compound	symmetry	system	functional	remark	result
Ta3Nb4VN8	Cm	-	r2SCAN	-	formation energy -1.32 eV per atom
Ge2SSe3	-	2D form	PBE+D3	doubtful	work function 5.48 eV
TaSnS4	-	2D form	PBEsol	-	work function 5.51 eV
Ta2NbC3	Immm	-	r2SCAN	-	density of states within about 0.2 eV of the Fermi level 0.301 states/eV per atom
LuBi	-	(001)-oriented slab, about 12 Å thick, with P for the outermost Bi	PBE	-	work function 3.60 eV
Co3Ni2Si10	C2/m	aluminum-on-silicon substitution (AlSi) (next to 2 Co and 2 Ni), 10% Al	r²SCAN+rVV10	-	density of states within about 0.4 eV of the Fermi level 0.271 states/eV per atom
W2Mo2Se6TeS	P3m1	-	PET-OMAD-S+D3(BJ) (machine-learned potential)	-	bulk modulus 74 GPa
Ga2AlP2Sb	P3m1	tin-on-phosphorus substitution (SnP) (next to 1 Al and 3 Ga), 1 in 8	WC	doubtful: it includes the strain energy of another functional's geometry	substitution energy 1.42 eV
SnSi3	Fmm2	-	r2SCAN	-	formation energy 0.21 eV per atom
HfZrO4(110)	I41/a	3.5 Å film	PBE	-	electron affinity 2.66 eV
Sn2GeSi	R3m	-	r2SCAN	doubtful: it includes the strain energy of another functional's geometry	formation energy 0.20 eV per atom
Mg3Ru2(001)	P4132	3.5 Å film	PBE	-	density of states within about 0.2 eV of the Fermi level 1.018 states/eV per atom